First-principles data

monoclinic HfO2 [P2_1/c], copper–lutetium complex (Cu_i–Lu_Hf), minimum-energy configuration at every charge state | DFT (r2SCAN) (remark: not checked against measurements) | defect relaxation volume for q = 0: 11.0 Å^3 | dE_f/dε for biaxial strain in the (001) plane, tension positive, q = 0: -196 meV/% | slope of defect formation energy vs. axial tensile strain, uniaxial stress in the [100] direction, q = 0: -66 meV/%